Relaxed structures from a DFT study of W on Hf's site near the interface of amorphous HfO2 on monolayer WSe2

They can include metastable forms and reference structures, such as a clean host or a free molecule. Learned potentials proposed many of the starting structures, and made any amorphous part.

A periodic cell (H8Hf49O104Se32W17, charge -3, net moment 1 μB), relaxed in r2SCAN+rVV10:
210
Lattice="13.1978 0 0 0 11.4296 0 0 0 20.1295" pbc="T T T"
Se 5.257 0.685 1.347
Se 6.907 3.49 1.532
Se 10.27 3.477 1.55
Se 5.236 6.381 1.524
Se 8.601 6.374 1.476
Se 10.286 9.226 1.545
Se 1.983 0.625 1.643
Se 8.591 0.624 1.566
Se 11.914 0.659 1.576
Se 0.352 3.483 1.59
Se 3.629 3.459 1.63
Se 11.913 6.336 1.566
Se 1.973 6.353 1.587
Se 0.336 9.212 1.576
Se 3.581 9.296 1.615
Se 6.976 9.292 1.557
W 5.295 2.372 3.228
W 8.595 2.554 3.189
W 3.634 5.433 3.228
W 10.226 5.401 3.191
W 6.936 5.462 3.15
W 8.65 8.246 3.18
W 11.892 8.248 3.232
W 5.279 8.299 3.17
W 10.287 11.102 3.229
W 6.761 11.264 3.201
W 1.97 2.539 3.29
W 11.89 2.547 3.257
W 0.335 5.387 3.252
W 1.949 8.254 3.254
W 0.299 11.089 3.277
W 3.804 11.234 3.252
Se 8.563 0.637 4.848
Se 6.932 3.525 4.811
Se 5.302 6.405 4.81
Se 8.574 6.357 4.848
Se 6.956 9.269 4.807
Se 2.021 0.605 4.917
Se 11.872 0.651 4.942
Se 0.321 3.504 4.943
Se 3.679 3.493 4.896
Se 10.202 3.511 4.877
Se 1.977 6.347 4.907
Se 11.857 6.339 4.897
Se 0.322 9.187 4.933
Se 10.238 9.205 4.892
Se 3.659 9.251 4.876
Se 5.328 0.675 5.115
H 5.841 6.761 6.981
H 2.858 5.858 7.093
H 8.517 7.151 7.268
H 0.414 0.382 7.51
O 5.758 3.345 7.518
O 3.543 6.181 7.698
O 0.158 10.892 7.706
O 1 2.081 7.764
O 11.032 2.529 7.787
O 6.153 6.409 7.83
O 8.449 7.795 7.989
O 2.851 9.436 8.223
O 8.076 1.326 8.427
O 4.178 1.065 8.517
W 6.112 1.732 8.507
O 13.129 5.07 8.481
O 1.066 7.709 8.543
Hf 12.742 3.182 8.577
Hf 5.027 4.795 8.699
O 6.142 11.09 8.759
O 11.968 8.663 8.925
O 10.709 6.406 9.033
Hf 2.438 1.938 9.106
O 3.156 3.855 9.056
Hf 3 7.558 9.14
Hf 0.684 9.689 9.098
Hf 9.986 2.009 9.312
Hf 10.042 8.272 9.329
Hf 4.158 10.522 9.267
Hf 6.854 7.565 9.441
O 5.017 8.548 9.366
O 8.789 3.711 9.579
Hf 12.763 6.708 9.565
O 9.913 11.212 9.682
O 2.131 11.422 9.804
O 5.615 3.21 9.912
O 8.157 9.218 9.906
Hf 7.836 11.277 9.915
O 6.492 5.677 10.115
O 11.841 1.34 10.192
O 0.885 2.961 10.206
O 4.04 6.019 10.241
O 11.334 3.645 10.298
Hf 9.921 5.163 10.587
O 1.635 6.271 10.594
O 2.257 9.055 10.645
O 8.852 7.035 10.753
O 13.066 10.572 10.919
Hf 7.315 3.13 10.956
Hf 2.442 4.399 10.961
O 3.192 2.188 11.143
O 8.546 1.399 11.168
O 13.134 8.02 11.218
O 10.532 8.993 11.244
O 4.366 10.781 11.32
Hf 11.179 11.139 11.296
O 11.582 6.057 11.398
O 6.424 7.882 11.601
O 7.088 10.508 11.72
Hf 12.682 2.669 11.759
Hf 1.704 10.974 11.82
Hf 5.296 6.068 11.86
O 8.919 4.249 12.1
Hf 1.745 7.737 12.148
Hf 8.479 8.754 12.077
Hf 4.431 1.295 12.379
O 6.357 1.902 12.405
O 0.931 4.252 12.354
O 6.41 4.459 12.423
O 3.817 4.684 12.383
O 3.842 7.82 12.473
O 0.777 1.239 12.627
O 11.277 1.286 12.637
Hf 5.316 9.382 12.611
Hf 11.717 7.638 12.663
O 9.405 10.636 12.912
Hf 7.689 0.492 13.184
O 1.391 9.486 13.169
O 2.987 0.165 13.301
O 11.823 3.715 13.308
O 9.768 8.041 13.539
O 0.464 7.089 13.615
O 5.615 11.283 13.649
O 7.203 8.947 13.737
O 11.966 9.469 13.736
O 8.613 2.213 13.867
Hf 7.863 4.188 13.86
O 3.721 2.458 13.972
O 5.274 6.29 14.044
Hf 0.077 5.032 14.1
O 8.004 6.191 14.095
Hf 10.591 2.386 14.21
O 11.465 6.174 14.159
Hf 1.894 1.509 14.434
Hf 4.282 4.351 14.4
O 2.681 5.601 14.547
O 4.856 8.982 14.629
O 0.698 3.09 14.798
Hf 10.283 9.955 14.794
O 6.24 3.833 15.023
O 10.519 0.558 15.12
O 9.621 4.248 15.136
Hf 6.668 7.521 15.082
Hf 0.379 9.314 15.107
Hf 9.77 6.45 15.166
Hf 3.542 7.286 15.22
O 7.711 11.397 15.166
O 1.209 11.236 15.412
Hf 5.632 10.726 15.593
O 2.21 8.662 15.755
O 10.203 8.282 15.999
O 11.501 2.592 16.083
O 13.177 5.127 16.112
O 11.97 10.149 16.175
O 7.963 6.835 16.45
O 5.217 7.09 16.398
O 2.288 2.07 16.45
O 4.214 3.997 16.509
O 13.135 7.835 16.638
O 6.676 9.345 16.631
O 6.058 1.128 16.692
O 3.999 11.078 16.791
O 8.113 2.852 16.887
Hf 0.242 3.187 16.871
Hf 11.419 0.554 17.05
Hf 8.25 0.771 17.028
Hf 6.176 3.366 17.027
O 2.97 6.537 17.024
O 9.58 10.633 16.999
O 10.2 5.814 17.112
Hf 10.094 3.714 17.242
Hf 1.948 0.112 17.372
O 0.08 1.157 17.567
Hf 12.416 6.133 17.815
Hf 1.727 7.96 17.796
O 9.966 1.644 17.929
Hf 10.644 8.965 17.863
O 6.455 5.106 18.009
Hf 3.193 3.106 18.067
O 11.91 4.1 18.122
Hf 4.723 6.414 18.203
O 1.397 9.906 18.245
Hf 8.138 6.386 18.336
O 1.397 3.747 18.351
Hf 5.046 0.511 18.484
O 7.288 0.012 18.604
O 5.194 2.598 18.628
O 8.821 8.373 18.631
Hf 6.982 9.388 18.624
O 3.081 1.122 18.765
O 0.817 6.578 18.842
O 11.381 7.489 18.835
O 11.545 10.633 18.754
O 8.998 4.541 18.914
O 6.431 7.437 18.903
O 3.609 8.002 18.927
O 3.601 4.941 19.13
O 5.163 10.04 19.096
H 12.428 10.533 19.139
H 4.086 8.843 19.17
H 2.691 5.266 19.286
H 8.506 3.969 19.521

A periodic cell (H8Hf49O104Se32W17, charge -2, net moment 2 μB), relaxed in r2SCAN+rVV10:
210
Lattice="13.1978 0 0 0 11.4296 0 0 0 20.1295" pbc="T T T"
Se 5.248 0.676 1.479
Se 6.952 3.465 1.515
Se 10.292 3.461 1.548
Se 5.265 6.344 1.53
Se 8.621 6.341 1.494
Se 10.312 9.203 1.55
Se 1.978 0.624 1.615
Se 8.625 0.603 1.56
Se 11.928 0.635 1.572
Se 0.359 3.473 1.584
Se 3.619 3.45 1.599
Se 1.994 6.346 1.591
Se 11.935 6.322 1.565
Se 0.366 9.199 1.579
Se 3.623 9.244 1.585
Se 7.016 9.25 1.56
W 5.305 2.508 3.224
W 8.617 2.533 3.19
W 0.348 5.377 3.248
W 3.641 5.38 3.223
W 6.96 5.39 3.156
W 10.257 5.381 3.196
W 8.679 8.211 3.189
W 11.921 8.227 3.234
W 5.307 8.274 3.171
W 3.689 11.141 3.246
W 10.308 11.083 3.231
W 6.841 11.207 3.198
W 1.986 2.525 3.279
W 11.906 2.524 3.252
W 2.008 8.258 3.251
W 0.337 11.095 3.272
Se 6.981 3.5 4.84
Se 8.594 6.321 4.848
Se 5.32 6.362 4.801
Se 6.989 9.231 4.814
Se 2.011 0.607 4.931
Se 8.594 0.619 4.854
Se 11.894 0.631 4.937
Se 0.334 3.491 4.933
Se 3.666 3.484 4.911
Se 10.23 3.489 4.88
Se 1.998 6.339 4.893
Se 11.886 6.323 4.905
Se 0.357 9.179 4.927
Se 3.695 9.204 4.894
Se 10.269 9.184 4.895
Se 5.296 0.671 4.97
H 5.783 6.777 6.993
H 2.758 5.783 7.222
H 8.499 7.119 7.275
H 0.391 0.404 7.532
O 5.729 3.35 7.506
O 3.508 6.178 7.689
O 0.14 10.908 7.703
O 0.985 2.103 7.769
O 11.042 2.505 7.807
O 6.11 6.413 7.829
O 8.424 7.783 7.976
O 2.836 9.45 8.214
O 8.06 1.325 8.422
O 4.159 1.077 8.505
W 6.106 1.739 8.508
O 13.123 5.095 8.462
O 1.052 7.724 8.545
Hf 12.733 3.213 8.592
Hf 4.998 4.795 8.704
O 6.126 11.113 8.75
O 11.951 8.673 8.918
O 10.691 6.418 9.015
Hf 2.425 1.951 9.11
O 3.122 3.875 9.061
Hf 2.988 7.576 9.141
Hf 0.662 9.702 9.101
Hf 9.98 2.005 9.331
Hf 10.02 8.284 9.313
Hf 4.141 10.535 9.261
Hf 6.834 7.558 9.437
O 5 8.561 9.351
O 8.779 3.708 9.565
Hf 12.741 6.725 9.561
O 9.902 11.202 9.699
O 2.112 0.005 9.799
O 5.582 3.208 9.906
O 8.131 9.218 9.883
Hf 7.83 11.271 9.908
O 6.478 5.661 10.113
O 0.856 2.962 10.223
O 4.027 6.037 10.239
O 11.783 1.345 10.281
O 11.327 3.661 10.296
Hf 9.901 5.173 10.566
O 1.618 6.285 10.6
O 2.239 9.072 10.643
O 8.818 7.037 10.727
Hf 7.294 3.143 10.943
O 13.049 10.587 10.924
Hf 2.408 4.41 10.975
O 3.169 2.195 11.144
O 8.532 1.404 11.16
O 13.113 8.035 11.216
O 10.502 8.986 11.231
O 4.355 10.79 11.313
Hf 11.153 11.12 11.347
O 11.553 6.074 11.384
O 6.396 7.882 11.584
O 7.079 10.506 11.709
Hf 12.654 2.669 11.791
Hf 1.686 11.004 11.811
Hf 5.273 6.07 11.858
O 8.887 4.267 12.075
Hf 1.72 7.753 12.143
Hf 8.452 8.741 12.065
Hf 4.419 1.299 12.368
O 6.34 1.895 12.371
O 0.901 4.274 12.365
O 6.369 4.448 12.431
O 3.782 4.704 12.39
O 3.815 7.832 12.465
O 0.773 1.262 12.643
Hf 5.288 9.38 12.608
O 11.284 1.246 12.741
Hf 11.689 7.648 12.657
O 9.396 10.648 12.899
Hf 7.675 0.498 13.16
O 1.361 9.516 13.167
O 2.976 0.175 13.297
O 11.81 3.713 13.34
O 9.74 8.031 13.511
O 0.449 7.114 13.627
O 5.611 11.289 13.641
O 7.16 8.935 13.719
O 11.913 9.51 13.685
O 8.577 2.225 13.844
Hf 7.852 4.202 13.844
O 3.725 2.466 13.966
O 5.252 6.302 14.038
Hf 0.065 5.049 14.122
O 7.99 6.201 14.071
Hf 10.553 2.397 14.245
O 11.458 6.181 14.15
Hf 1.906 1.53 14.437
Hf 4.295 4.357 14.402
O 2.681 5.592 14.583
O 4.81 8.987 14.635
O 0.721 3.126 14.821
Hf 10.237 10.014 14.797
O 6.252 3.857 15.033
O 9.611 4.25 15.122
Hf 9.759 6.462 15.145
Hf 6.655 7.513 15.076
Hf 0.348 9.383 15.053
O 7.741 11.31 15.135
Hf 3.512 7.28 15.244
O 10.275 0.634 15.282
O 1.241 11.238 15.416
Hf 5.654 10.708 15.572
O 2.08 8.588 15.769
O 10.182 8.32 15.943
O 11.952 10.279 16.049
O 11.525 2.592 16.09
O 13.173 5.176 16.149
O 7.966 6.811 16.427
O 5.206 7.07 16.393
O 2.311 2.069 16.455
O 4.236 3.982 16.51
O 6.092 1.119 16.637
O 6.694 9.313 16.606
O 12.915 7.988 16.819
O 4.028 11.06 16.799
O 8.148 2.842 16.872
Hf 0.262 3.207 16.881
Hf 8.324 0.76 16.952
Hf 6.211 3.378 17.032
Hf 11.424 0.565 17.126
O 10.227 5.817 17.084
O 2.961 6.568 17.065
O 9.635 10.589 17.145
Hf 10.105 3.715 17.242
Hf 1.972 0.133 17.382
O 0.109 1.176 17.581
Hf 1.698 7.989 17.823
Hf 10.823 8.894 17.792
Hf 12.392 6.104 17.899
O 9.989 1.668 17.983
O 6.465 5.114 18.021
Hf 3.231 3.107 18.067
O 11.918 4.08 18.155
Hf 4.75 6.451 18.218
Hf 8.18 6.41 18.319
O 1.41 9.939 18.289
Hf 5.098 0.494 18.432
O 1.434 3.759 18.352
O 7.326 0.033 18.542
O 5.241 2.578 18.626
O 8.884 8.349 18.582
Hf 7.091 9.405 18.573
O 11.742 10.543 18.708
O 3.126 1.121 18.767
O 9.023 4.553 18.907
O 0.823 6.596 18.872
O 11.296 7.396 18.926
O 6.47 7.468 18.89
O 3.621 8.065 18.905
H 12.677 10.429 18.958
O 3.636 4.953 19.13
H 4.121 8.897 19.137
O 5.258 10.063 19.125
H 2.717 5.271 19.244
H 8.515 3.97 19.489

A periodic cell (H8Hf49O104Se32W17, charge +2), relaxed in r2SCAN+rVV10:
210
Lattice="13.1978 0 0 0 11.4296 0 0 0 20.1295" pbc="T T T"
Se 5.183 0.685 1.436
Se 6.874 3.531 1.427
Se 1.83 0.672 1.5
Se 8.554 0.673 1.451
Se 11.82 0.676 1.518
Se 0.247 3.527 1.54
Se 3.49 3.502 1.517
Se 10.216 3.518 1.502
Se 5.165 6.374 1.482
Se 8.544 6.4 1.477
Se 11.845 6.359 1.543
Se 0.249 9.22 1.528
Se 3.503 9.227 1.498
Se 6.899 9.25 1.482
Se 10.199 9.24 1.505
Se 1.887 6.367 1.558
W 5.204 2.598 3.095
W 8.526 2.576 3.114
W 6.862 5.435 3.1
W 5.202 8.303 3.116
W 8.53 8.303 3.149
W 3.507 11.136 3.1
W 6.87 11.173 3.096
W 1.88 2.552 3.205
W 11.809 2.562 3.207
W 0.256 5.412 3.231
W 3.55 5.416 3.176
W 10.175 5.419 3.168
W 1.903 8.282 3.2
W 11.811 8.269 3.197
W 0.241 11.128 3.199
W 10.17 11.147 3.161
Se 5.149 0.678 4.678
Se 6.872 3.534 4.743
Se 1.914 0.632 4.846
Se 8.504 0.681 4.781
Se 3.573 3.504 4.827
Se 10.131 3.518 4.837
Se 5.237 6.397 4.782
Se 8.492 6.38 4.791
Se 10.152 9.247 4.845
Se 3.58 9.259 4.815
Se 6.85 9.279 4.777
Se 11.792 0.653 4.868
Se 0.245 3.508 4.891
Se 1.924 6.377 4.872
Se 11.789 6.371 4.879
Se 0.254 9.223 4.872
O 6.515 0.473 6.84
H 3.186 5.998 6.982
H 8.386 7.513 7.109
O 5.599 3.046 7.307
H 0.427 0.31 7.495
H 7.438 5.632 7.52
O 3.771 6.164 7.742
O 1.069 2.131 7.757
O 0.178 10.851 7.785
O 11.098 2.42 7.886
O 8.318 7.996 7.946
W 6.103 1.474 8.139
O 6.764 5.823 8.184
O 2.824 9.421 8.255
O 4.156 0.984 8.362
O 13.167 5.072 8.524
Hf 12.802 3.189 8.606
Hf 5.05 4.558 8.582
O 1.158 7.607 8.664
O 7.902 1.484 8.8
O 11.966 8.638 8.885
O 10.629 6.426 8.976
Hf 2.462 1.915 9.094
Hf 3.119 7.571 9.117
O 3.248 3.857 9.163
Hf 0.72 9.632 9.155
Hf 9.998 8.3 9.264
O 5.077 8.66 9.294
Hf 4.054 10.522 9.415
O 6.009 11.355 9.423
Hf 10.121 1.995 9.462
Hf 12.647 6.725 9.479
Hf 6.807 7.542 9.478
O 8.875 3.71 9.635
O 2.145 0.026 9.841
O 5.927 3.169 9.78
O 9.95 11.205 9.775
O 5.199 6.108 10.013
O 8.135 9.204 9.965
Hf 7.908 11.217 10.103
O 0.916 2.891 10.244
O 11.383 3.604 10.319
O 11.853 1.272 10.389
Hf 9.942 5.174 10.615
O 8.667 6.913 10.611
O 2.479 6.266 10.706
O 2.369 9.084 10.67
Hf 7.462 3.147 11.039
O 13.123 10.475 10.987
Hf 2.454 4.228 11.117
O 0.11 7.816 11.134
O 3.268 2.167 11.155
O 10.519 8.9 11.186
O 8.546 1.358 11.305
O 11.591 6.083 11.324
O 4.263 10.78 11.471
Hf 11.24 11.03 11.454
O 6.454 7.859 11.607
O 7.087 10.49 11.816
Hf 12.686 2.62 11.851
Hf 1.783 10.98 11.896
Hf 5.228 6.142 12.066
Hf 8.476 8.646 12.119
O 9.058 4.212 12.166
O 6.633 4.685 12.187
Hf 1.841 7.724 12.164
O 6.344 1.946 12.371
O 0.921 4.338 12.352
O 3.95 4.607 12.396
Hf 4.437 1.32 12.515
O 3.941 7.84 12.509
O 0.82 1.247 12.678
Hf 11.773 7.617 12.667
Hf 5.356 9.413 12.695
O 11.297 1.217 12.807
O 9.407 10.593 12.921
O 1.445 9.48 13.188
Hf 7.701 0.514 13.252
O 2.994 0.188 13.428
O 11.89 3.698 13.377
O 9.794 7.836 13.392
O 0.487 7.156 13.624
O 11.9 9.521 13.626
O 5.652 11.338 13.717
O 7.202 8.888 13.768
O 8.549 2.248 13.899
Hf 7.86 4.243 13.887
O 3.679 2.496 14.032
O 7.974 6.218 14.14
Hf 0.142 5.088 14.195
O 11.536 6.174 14.159
O 5.247 6.257 14.161
Hf 10.559 2.452 14.269
Hf 1.887 1.509 14.539
O 2.622 5.683 14.507
Hf 4.193 4.362 14.554
O 4.831 9.019 14.68
O 0.789 3.171 14.86
Hf 10.226 10.128 14.851
O 6.196 3.832 14.96
O 9.61 4.279 15.099
Hf 9.803 6.473 15.136
Hf 0.333 9.381 15.073
Hf 6.69 7.537 15.201
O 7.801 11.267 15.18
O 10.232 0.72 15.346
Hf 3.506 7.331 15.307
O 1.242 11.226 15.489
Hf 5.662 10.723 15.651
O 2.081 8.631 15.81
O 10.151 8.377 15.881
O 11.96 10.368 15.985
O 11.55 2.64 16.099
O 0.04 5.207 16.201
O 2.325 2.082 16.529
O 8.026 6.792 16.485
O 5.197 7.133 16.458
O 6.124 1.142 16.649
O 4.216 4.021 16.568
O 6.719 9.308 16.634
O 12.887 8.055 16.811
O 4.042 11.088 16.849
O 8.157 2.894 16.87
Hf 0.28 3.227 16.938
Hf 8.355 0.805 16.976
Hf 6.218 3.399 17.029
O 10.358 5.823 17.023
O 2.947 6.572 17.072
Hf 11.441 0.59 17.18
O 9.669 10.616 17.157
Hf 10.134 3.752 17.259
Hf 1.978 0.143 17.459
O 0.119 1.199 17.628
Hf 10.822 8.886 17.775
Hf 12.393 6.107 17.93
Hf 1.695 8.026 17.854
O 10.002 1.71 18.01
O 6.45 5.136 18.024
Hf 3.231 3.117 18.159
O 11.937 4.089 18.197
Hf 4.742 6.475 18.267
O 1.431 3.762 18.427
Hf 8.148 6.441 18.395
O 1.4 9.958 18.364
Hf 5.122 0.525 18.475
O 7.346 0.051 18.555
O 5.271 2.611 18.631
O 8.885 8.371 18.586
Hf 7.108 9.436 18.611
O 11.772 10.515 18.682
O 3.154 1.134 18.832
O 9.044 4.604 18.9
O 0.824 6.639 18.893
O 11.284 7.408 18.929
O 6.467 7.489 18.939
O 3.622 8.112 18.878
H 12.706 10.384 18.937
O 3.609 4.994 19.147
H 4.129 8.945 19.104
O 5.264 10.082 19.13
H 2.685 5.305 19.247
H 8.56 3.998 19.479

A periodic cell (H8Hf49O104Se32W17, charge -1, net moment 1 μB), relaxed in r2SCAN+rVV10:
210
Lattice="13.1978 0 0 0 11.4296 0 0 0 20.1295" pbc="T T T"
Se 8.61 0.607 1.54
Se 6.931 3.451 1.518
Se 10.271 3.451 1.547
Se 5.24 6.32 1.531
Se 8.602 6.345 1.519
Se 6.961 9.206 1.543
Se 1.955 0.602 1.599
Se 5.268 0.625 1.566
Se 11.897 0.611 1.584
Se 3.597 3.425 1.587
Se 0.333 3.454 1.577
Se 1.964 6.325 1.581
Se 11.904 6.315 1.564
Se 0.331 9.183 1.579
Se 3.592 9.215 1.58
Se 10.262 9.195 1.559
W 5.288 2.523 3.225
W 8.597 2.517 3.195
W 0.321 5.361 3.243
W 3.607 5.352 3.214
W 6.938 5.372 3.158
W 10.242 5.365 3.2
W 1.978 8.232 3.248
W 8.598 8.242 3.203
W 11.885 8.218 3.236
W 5.276 8.251 3.177
W 3.626 11.095 3.25
W 6.947 11.106 3.208
W 10.24 11.092 3.237
W 1.964 2.498 3.27
W 11.882 2.511 3.251
W 0.326 11.077 3.271
Se 6.963 3.491 4.841
Se 5.282 6.326 4.794
Se 8.573 6.318 4.838
Se 1.982 0.593 4.94
Se 5.304 0.623 4.896
Se 8.582 0.627 4.889
Se 11.87 0.611 4.929
Se 0.314 3.473 4.927
Se 3.633 3.463 4.908
Se 10.216 3.477 4.886
Se 1.968 6.315 4.891
Se 11.863 6.313 4.906
Se 0.326 9.164 4.926
Se 3.653 9.174 4.9
Se 6.932 9.187 4.858
Se 10.229 9.179 4.899
H 5.692 6.935 6.98
H 2.699 5.766 7.306
H 8.499 7.092 7.292
H 0.388 0.441 7.548
O 5.608 3.371 7.454
O 3.479 6.214 7.664
O 0.133 10.94 7.693
O 0.966 2.147 7.785
O 6.069 6.5 7.756
O 10.975 2.537 7.864
O 8.418 7.785 7.962
O 2.839 9.482 8.199
O 4.114 1.127 8.425
W 5.958 1.931 8.507
O 13.1 5.099 8.49
O 1.022 7.759 8.539
Hf 12.693 3.218 8.632
O 7.904 1.567 8.656
Hf 4.962 4.931 8.667
O 6.104 11.098 8.692
O 11.925 8.719 8.915
Hf 2.41 1.988 9.125
O 3.203 3.895 9.077
O 10.688 6.441 9.055
Hf 2.953 7.64 9.15
Hf 0.625 9.738 9.113
Hf 4.167 10.569 9.23
Hf 10.006 8.297 9.311
O 4.991 8.571 9.322
Hf 9.957 2.082 9.437
Hf 6.828 7.591 9.419
O 8.766 3.8 9.641
Hf 12.726 6.745 9.578
O 2.13 0.053 9.789
O 8.105 9.265 9.849
O 9.799 11.325 9.774
Hf 7.689 11.313 9.946
O 6.416 5.622 10.002
O 0.873 3.005 10.237
O 4.012 6.062 10.209
O 11.801 1.377 10.276
O 11.309 3.679 10.341
O 5.973 1.441 10.505
O 1.616 6.319 10.597
O 2.21 9.092 10.62
Hf 9.886 5.207 10.662
O 8.768 7.053 10.713
Hf 7.228 3.149 10.91
O 13.063 10.626 10.923
Hf 2.416 4.44 10.997
O 3.254 2.28 11.133
O 13.093 8.062 11.223
O 10.481 9.01 11.214
O 8.463 1.476 11.269
O 4.324 10.746 11.293
O 11.572 6.092 11.408
Hf 11.157 11.146 11.354
O 6.378 7.894 11.54
O 7.103 10.505 11.746
Hf 12.685 2.693 11.817
Hf 1.756 11.045 11.801
Hf 5.243 6.111 11.85
Hf 1.697 7.788 12.139
Hf 8.454 8.767 12.059
O 8.961 4.205 12.15
Hf 4.591 1.355 12.287
O 6.436 4.555 12.277
O 0.931 4.32 12.382
O 3.793 4.736 12.399
O 3.798 7.849 12.421
O 0.824 1.299 12.638
Hf 5.275 9.39 12.585
O 11.316 1.271 12.733
Hf 11.68 7.663 12.688
O 6.463 2.197 12.817
O 9.423 10.654 12.912
O 3.066 0.258 13.227
Hf 7.716 0.554 13.188
O 1.393 9.569 13.155
O 11.883 3.734 13.376
O 9.713 7.968 13.473
O 5.659 11.319 13.59
O 0.448 7.204 13.668
O 7.142 8.889 13.708
O 11.895 9.53 13.678
Hf 7.796 4.042 13.807
O 3.771 2.513 13.942
O 8.68 2.165 14.004
O 5.206 6.312 14
O 7.959 6.087 14.08
Hf 0.131 5.094 14.163
O 11.489 6.187 14.174
Hf 10.635 2.418 14.281
Hf 1.978 1.556 14.411
Hf 4.233 4.384 14.451
O 2.61 5.646 14.566
O 4.767 9.023 14.598
O 0.799 3.161 14.84
Hf 10.22 10.03 14.82
Hf 6.663 7.437 15.025
Hf 0.358 9.403 15.014
O 6.2 3.971 15.059
O 9.627 4.223 15.139
Hf 9.742 6.405 15.119
O 7.805 11.25 15.129
Hf 3.492 7.322 15.236
O 10.374 0.625 15.289
O 1.278 11.254 15.38
Hf 5.68 10.697 15.52
O 2.062 8.614 15.79
O 10.185 8.295 15.912
O 11.57 2.596 16.123
O 11.983 10.246 16.068
O -0.001 5.176 16.188
O 7.971 6.817 16.408
O 5.199 7.062 16.355
O 2.35 2.061 16.468
O 4.204 4.009 16.549
O 6.119 1.114 16.582
O 6.677 9.297 16.575
O 4.061 11.044 16.765
Hf 8.347 0.763 16.931
O 8.141 2.851 16.899
Hf 0.291 3.202 16.891
O 12.898 7.968 16.872
Hf 6.209 3.386 17.019
Hf 11.455 0.546 17.136
O 10.21 5.811 17.095
O 2.954 6.587 17.054
O 9.659 10.571 17.119
Hf 10.113 3.711 17.251
Hf 1.99 0.116 17.356
O 0.142 1.157 17.58
Hf 1.683 7.989 17.835
Hf 10.864 8.864 17.751
Hf 12.394 6.092 17.936
O 10.001 1.653 17.972
O 6.471 5.11 18.02
Hf 3.24 3.083 18.096
O 11.922 4.074 18.18
Hf 4.753 6.442 18.186
Hf 8.201 6.405 18.286
O 1.423 9.94 18.305
Hf 5.118 0.471 18.37
O 1.442 3.719 18.399
O 7.346 0.02 18.504
Hf 7.103 9.386 18.508
O 5.262 2.547 18.618
O 8.891 8.342 18.571
O 11.754 10.517 18.715
O 3.156 1.078 18.764
O 9.024 4.55 18.927
O 0.833 6.585 18.905
O 11.284 7.385 18.948
O 6.473 7.462 18.874
O 3.635 8.054 18.909
H 12.697 10.399 18.936
O 3.643 4.957 19.137
H 4.139 8.884 19.133
O 5.29 10.072 19.141
H 2.721 5.272 19.232
H 8.46 3.957 19.441
